Computed values

Crystal & Space group & Case & Functional & Result \\
\hline
GaY$_{6}$Si$_{2}$ & Immm, #71 & - & r²SCAN & energy of formation -0.61 eV per atom \\
Ga$_{5}$PdY$_{3}$ & P$\bar{6}$2m, #189 & - & r²SCAN & elastic constant (C11) 159 GPa; elastic constant (C12) 50.7 GPa; elastic constant (C13) 61.0 GPa; elastic constant (C33) 169 GPa; elastic constant (C44) 83.2 GPa \\
VNaF$_{6}$ & C2/m, #12 & - & r²SCAN & hole mass (along b) 6.5 m_e; hole mass (along c) 7.0 m_e \\
Ir$_{12}$RuCo$_{3}$ & P4/mmm, #123 & 99Ru nuclear gamma resonance (NGR) spectrum & r²SCAN & isomer shift against Ru metal (Ru) -0.16 mm/s; quadrupole coupling (Ru) -0.02 mm/s \\